Al(CH₃CH(CH₂)CH₃)Cl₂/Al₃Ti(110) (Al-terminated) | detailed balance with unit sticking on optB88-vdW//rev-vdW-DF2 (remark: the same calculation in rev-vdW-DF2 missed its lab check on binding energies) | log10(k_des/s⁻¹) at 200 °C -2.1 | log10(k_des/s⁻¹) at 300 °C 1.4 | log10(k_des/s⁻¹) at 400 °C 3.8